First-principles data

Task: estimate the HSE12s result for Ga5PAs2Sb2 (Imm2).
Answer: calculated smallest direct gap 0.893 eV, hole mass (harmonic mean over directions) 0.131 m_e, shear modulus (Hill average) 44.30 GPa, Young's modulus (Hill average) 109.0 GPa, Poisson's ratio (Hill average) 0.231 and Vickers hardness (empirical estimate) 6.689 GPa

Task: estimate the PBEsol result for Hg3SeTe2 (I-4m2) (remark: without LO-TO splitting).
Answer: highest zone-center phonon 148 cm⁻¹

Task: estimate the r2SCAN0 result for InGa2AlAs4 (I-4).
Answer: calculated smallest direct gap 2.280 eV

Task: estimate the PBEsol result for Al4CO4 (I-4) (remark: without LO-TO splitting).
Answer: highest zone-center phonon 824 cm⁻¹

Task: estimate the sX-LDA result for In2Al2PSb3 (R3m).
Answer: calculated band gap 0.00 eV

Task: estimate the PBEsol result for Ag9Pt (P4/mmm).
Answer: elastic constant C33 161.5 GPa, elastic constant C44 52.34 GPa, Poisson's ratio (Hill average) 0.361, longitudinal speed of sound in a polycrystal 3.951 km/s, transverse speed of sound in a polycrystal 1.840 km/s and elastic Debye temperature 242.6 K

Q: What does HSE06 give for YSi2 (P6/mmm)?
A: The calculated band gap is 0.00 eV.
When YSi2 (phase not stated) is measured, the band gap is 0 eV (metallic, no gap).

Q: What does PBEsol give for Ca2GeSe3 (P-3m1) (remark: without LO-TO splitting)?
A: The highest zone-center phonon is 254 cm⁻¹.